DFT results

HSE06 run on KGdPdO3(100) surface (space group C2/m, No. 12), 6.3 Å thin film finished: VBM depth below vacuum = 4.2 eV
LDA run on FeSeS(001) surface (space group P213, No. 198), 8.3 Å thin film finished: VBM depth below vacuum = 5.1 eV
HSE06 run on Mo5Se8Te2, sheet finished: VBM depth below vacuum = 5.5 eV
r2SCAN run on ScBiS2, (010) film, about 7 Å thick ({11-20} on the underlying hexagonal axes) finished: VBM depth below vacuum = 4.1 eV